rev-vdW-DF2//r2SCAN+rVV10 run on fluorinated hexagonal wurtzite (P6_3mc) ZnO(10-10) with 11.9 F/nm², ligand transfer F* + ZrCl4 → Cl* + ZrFCl3, which hands Cl to a top Zn atom (originally bonded to 4 F and 1 O), 1.34 nm² surface cell (remark: r2SCAN+rVV10 missed its lab check on barriers; a higher saddle may lie on the way; a more strongly bound state lies off this path; the surface is metastable, as it has a lower form) finished: overall activation barrier including product desorption (maximum energy increase from any state to a subsequent one) = 1.11 eV
HSE06-D3(BJ)//r2SCAN+rVV10 with a ωB97M-V cluster correction run on α-cristobalite SiO₂(101) with a surface Cl concentration of 4.9 × 10¹⁴ atoms/cm², etch step (*O)3SiCl + HCl(g) + H2O(g) → (*O)2SiCl2 + *OH + H2O(g) (HCl breaking the Si-O back bond, with H2O as the proton's relay), 1.63 nm² surface cell (remark: r2SCAN+rVV10 missed its lab check on barriers; a better way to the gas may need less) finished: overall E_a (max. rise from any state to a later one, incl. desorption) = 1.89 eV
HSE06-D3(BJ)//r2SCAN+rVV10 run on HfF₄(-111), ligand transfer F* + SiCl2(CH3)2 → Cl* + SiFCl(CH3)2, which hands Cl to a top Hf atom (originally bonded to 6 F), 1.78 nm² surface cell (remark: r2SCAN+rVV10 missed its lab check on barriers; a more strongly bound state lies off this path) finished: overall activation barrier including product desorption (maximum energy increase from any state to a subsequent one) = 0.54 eV